Calculated properties

HSE06 predicts that near-interfacial V_O defect with one N atom added, a-HfO₂ on a-InGaZn₄O₇ (0.2 Å into the amorphous HfO2 from interface 1) (remark: one site in one model; includes a wider rearrangement of the stack; not checked against measurements) has a binding energy (positive if bound) relative to a free N atom (charge +1 before and after) of 3.76 eV.
HSE06 gives near-interfacial V_O defect with one N atom added, a-SiO₂ on a-InGaZnO₄ (0.8 Å into the amorphous InGaZnO4 from interface 1) (remark: one site in one model; a lower structure may be missing; includes a wider rearrangement of the stack; not checked against measurements) a binding energy (positive if bound) relative to a free N atom (charge +2 before and after) of 2.58 eV.
r²SCAN predicts that an O vacancy with one extra N atom near the interface between (001)-oriented bixbyite In₂O₃ and an amorphous Al₂O₃ overlayer (0.0 Å into the bixbyite In2O3 from interface 1) (remark: one site in one model; not checked against measurements) has a binding energy (positive if bound) relative to a free N atom (charge 0 before and after) of 4.35 eV, a binding energy (positive if bound) relative to a free N atom (Fermi level at mid-gap of bixbyite In2O3) of 3.06 eV and a binding energy (positive if bound) relative to a free N atom (Fermi level at the CBM of bixbyite In2O3) of 4.79 eV.
HSE06 gives near-interfacial V_O defect with one N atom added, a-Al₂O₃ on a-InGaZnO₄ (0.7 Å into the amorphous InGaZnO4 from interface 2) (remark: one site in one model; not checked against measurements) a binding energy (positive if bound) relative to a free N atom (charge +1 before and after) of 5.15 eV and a binding energy (positive if bound) relative to a free N atom (charge 0 before and after) of 4.84 eV.
HSE06 gives near-interfacial V_O defect with one N atom added, a-Al₂O₃ on a-InGaZn₄O₇ (0.4 Å into the amorphous Al2O3 from interface 2) (remark: one site in one model; not checked against measurements) a binding energy (positive if bound) relative to a free N atom (charge +1 before and after) of 4.47 eV and a binding energy (positive if bound) relative to a free N atom (charge 0 before and after) of 5.15 eV.